Relaxed structures from a DFT study of interstitial N at the ⟨100⟩ edge dislocation in Ta (Im-3m)

They can include metastable forms and reference structures, such as a clean host or a free molecule. Learned potentials proposed many of the starting structures, and made any amorphous part.

The defect in the perfect supercell (NTa252), relaxed in PBEsol with the first 48 atoms held:
253
Lattice="22.9729 0 0 11.4865 20.8855 0 0 0 9.2825" pbc="T T T"
Ta 11.487 2.321 0
Ta 9.846 4.641 0
Ta 13.127 4.641 0
Ta 8.205 6.962 0
Ta 11.487 6.962 0
Ta 14.768 6.962 0
Ta 6.564 9.283 0
Ta 16.409 9.283 0
Ta 21.332 11.603 0
Ta 24.614 11.603 0
Ta 22.973 13.924 0
Ta 22.973 18.565 0
Ta 11.487 0 2.321
Ta 11.487 4.641 2.321
Ta 9.846 6.962 2.321
Ta 13.127 6.962 2.321
Ta 18.05 9.283 2.321
Ta 27.896 9.283 2.321
Ta 19.691 11.603 2.321
Ta 22.973 11.603 2.321
Ta 26.255 11.603 2.321
Ta 21.332 13.924 2.321
Ta 24.614 13.924 2.321
Ta 22.973 16.244 2.321
Ta 11.487 2.321 4.641
Ta 9.846 4.641 4.641
Ta 13.127 4.641 4.641
Ta 8.205 6.962 4.641
Ta 11.487 6.962 4.641
Ta 14.768 6.962 4.641
Ta 6.564 9.283 4.641
Ta 16.409 9.283 4.641
Ta 21.332 11.603 4.641
Ta 24.614 11.603 4.641
Ta 22.973 13.924 4.641
Ta 22.973 18.565 4.641
Ta 11.487 0 6.962
Ta 11.487 4.641 6.962
Ta 9.846 6.962 6.962
Ta 13.127 6.962 6.962
Ta 18.05 9.283 6.962
Ta 27.896 9.283 6.962
Ta 19.691 11.603 6.962
Ta 22.973 11.603 6.962
Ta 26.255 11.603 6.962
Ta 21.332 13.924 6.962
Ta 24.614 13.924 6.962
Ta 22.973 16.244 6.962
Ta 9.845 0 0
Ta 13.128 0.001 -0.001
Ta 9.845 9.281 0.003
Ta 13.128 9.28 0.003
Ta 19.691 9.286 -0.001
Ta 8.201 11.598 0.007
Ta 11.487 11.596 0.007
Ta 14.773 11.598 0.008
Ta 18.053 11.603 0.005
Ta 27.893 11.604 0.004
Ta 9.843 13.916 0.018
Ta 13.131 13.915 0.018
Ta 16.415 13.922 0.011
Ta 19.695 13.923 0.004
Ta 26.251 13.924 0.003
Ta 29.531 13.923 0.01
Ta 11.487 16.222 0.048
Ta 14.77 16.243 0.023
Ta 18.051 16.249 0.008
Ta 21.332 16.246 0.001
Ta 24.614 16.246 0.001
Ta 27.896 16.249 0.006
Ta 31.175 16.244 0.019
Ta 16.388 18.568 0.01
Ta 19.695 18.567 0.002
Ta 26.252 18.567 0.002
Ta 29.556 18.568 0.008
Ta 18.043 20.881 0.002
Ta 27.903 20.882 0.001
Ta 13.052 18.618 0.067
Ta 32.893 18.617 0.062
N 11.486 19.726 1.16
Ta 14.765 -0.002 2.318
Ta 3.285 2.322 2.302
Ta 6.563 2.316 2.315
Ta 9.846 2.319 2.32
Ta 13.128 2.319 2.32
Ta 16.409 2.316 2.313
Ta 19.689 2.322 2.298
Ta 22.972 2.344 2.274
Ta 4.929 4.643 2.311
Ta 8.209 4.641 2.318
Ta 14.764 4.643 2.317
Ta 18.044 4.643 2.311
Ta 24.617 4.65 2.303
Ta 21.329 4.651 2.303
Ta 6.567 6.962 2.317
Ta 16.406 6.963 2.316
Ta 19.686 6.968 2.313
Ta 22.972 6.969 2.314
Ta 26.259 6.967 2.314
Ta 8.205 9.28 2.322
Ta 11.486 9.274 2.326
Ta 14.768 9.28 2.322
Ta 21.331 9.285 2.318
Ta 24.614 9.284 2.318
Ta 6.559 11.6 2.327
Ta 9.847 11.59 2.328
Ta 13.127 11.59 2.328
Ta 16.413 11.599 2.328
Ta 8.191 13.903 2.34
Ta 11.487 13.888 2.348
Ta 14.782 13.904 2.338
Ta 18.055 13.925 2.326
Ta 27.89 13.925 2.326
Ta 16.415 16.24 2.333
Ta 19.691 16.248 2.324
Ta 26.255 16.248 2.322
Ta 29.53 16.241 2.331
Ta 14.767 18.544 2.347
Ta 31.178 18.544 2.342
Ta 18.043 18.57 2.32
Ta 21.331 18.564 2.321
Ta 24.615 18.565 2.321
Ta 27.903 18.57 2.319
Ta 13.053 20.835 2.258
Ta 32.894 20.834 2.253
Ta 16.39 20.883 2.313
Ta 19.694 20.883 2.319
Ta 29.559 20.883 2.311
Ta 9.803 16.16 2.361
Ta 13.169 16.161 2.365
Ta 11.488 18.3 2.586
Ta 3.291 0.002 4.62
Ta 6.563 -0.001 4.634
Ta 9.844 -0.001 4.641
Ta 13.128 0 4.641
Ta 16.412 0 4.633
Ta 19.684 0.001 4.617
Ta 1.649 2.319 4.586
Ta 4.929 2.323 4.626
Ta 8.204 2.32 4.637
Ta 14.769 2.318 4.637
Ta 18.045 2.323 4.622
Ta 21.324 2.317 4.583
Ta 3.289 4.646 4.62
Ta 6.569 4.643 4.632
Ta 16.403 4.643 4.631
Ta 19.683 4.645 4.619
Ta 22.972 4.636 4.621
Ta 4.928 6.966 4.633
Ta 18.044 6.966 4.632
Ta 21.329 6.964 4.63
Ta 24.615 6.964 4.63
Ta 9.844 9.277 4.646
Ta 13.129 9.277 4.647
Ta 19.689 9.285 4.639
Ta 22.973 9.285 4.636
Ta 26.257 9.284 4.638
Ta 18.054 11.603 4.645
Ta 27.894 11.602 4.645
Ta 19.693 13.925 4.645
Ta 26.253 13.924 4.645
Ta 18.056 16.245 4.65
Ta 21.333 16.246 4.643
Ta 24.614 16.246 4.642
Ta 27.889 16.245 4.647
Ta 19.689 18.566 4.641
Ta 26.256 18.567 4.64
Ta 29.533 18.561 4.649
Ta 11.485 20.878 4.624
Ta 8.202 11.598 4.653
Ta 11.486 11.586 4.655
Ta 14.773 11.597 4.653
Ta 9.836 13.895 4.668
Ta 13.139 13.893 4.668
Ta 16.419 13.921 4.66
Ta 29.527 13.921 4.659
Ta 11.487 16.196 4.714
Ta 14.784 16.222 4.681
Ta 31.163 16.224 4.678
Ta 13.171 18.542 4.723
Ta 32.778 18.543 4.72
Ta 16.414 18.561 4.652
Ta 1.682 0.022 6.883
Ta 21.289 0.024 6.88
Ta 3.297 2.341 6.926
Ta 19.676 2.343 6.923
Ta 22.973 2.37 6.89
Ta 4.933 4.645 6.945
Ta 18.04 4.645 6.944
Ta 21.32 4.673 6.935
Ta 24.624 4.671 6.936
Ta 22.973 6.98 6.949
Ta 4.927 0.004 6.954
Ta 8.204 -0.001 6.963
Ta 14.771 -0.001 6.963
Ta 18.046 0.005 6.952
Ta 6.571 2.32 6.956
Ta 9.846 2.319 6.961
Ta 13.127 2.319 6.961
Ta 16.404 2.32 6.954
Ta 8.207 4.641 6.959
Ta 14.767 4.64 6.959
Ta 6.566 6.963 6.958
Ta 16.405 6.963 6.958
Ta 19.686 6.969 6.951
Ta 26.258 6.968 6.951
Ta 8.203 9.281 6.965
Ta 11.487 9.28 6.967
Ta 14.77 9.28 6.964
Ta 21.331 9.289 6.957
Ta 24.616 9.289 6.957
Ta 6.559 11.6 6.971
Ta 9.845 11.601 6.974
Ta 13.13 11.601 6.973
Ta 16.415 11.6 6.971
Ta 8.198 13.92 6.984
Ta 11.488 13.929 6.983
Ta 14.776 13.921 6.984
Ta 18.057 13.922 6.972
Ta 27.89 13.922 6.972
Ta 9.838 16.247 7.017
Ta 13.136 16.249 7.02
Ta 16.415 16.242 6.982
Ta 19.691 16.247 6.966
Ta 26.256 16.245 6.966
Ta 29.531 16.242 6.977
Ta 11.488 18.573 6.98
Ta 14.776 18.565 6.987
Ta 18.048 18.566 6.971
Ta 21.332 18.565 6.963
Ta 24.616 18.566 6.962
Ta 27.897 18.566 6.969
Ta 31.169 18.563 6.984
Ta 22.971 0.266 9.016
Ta 1.684 2.405 9.243
Ta 21.29 2.405 9.239
Ta 3.281 0.021 9.261
Ta 19.692 0.021 9.256
Ta 4.929 2.325 9.273
Ta 8.205 2.317 9.281
Ta 14.769 2.317 9.28
Ta 18.044 2.325 9.271
Ta 6.57 4.641 9.277
Ta 16.404 4.641 9.277
Ta 3.296 4.662 9.264
Ta 19.677 4.661 9.266
Ta 22.973 4.678 9.256
Ta 4.928 6.966 9.276
Ta 18.046 6.967 9.276
Ta 21.332 6.976 9.275
Ta 24.613 6.976 9.276
Ta 22.974 9.291 9.278
Ta 26.255 9.285 9.281
